Computed values

Within LDA (VWN), ordered Na0.4Li0.6F (space group I4/mmm) ((001) in-plane biaxial strain of +3%) is found to have a calculated smallest direct gap of 6.365 eV.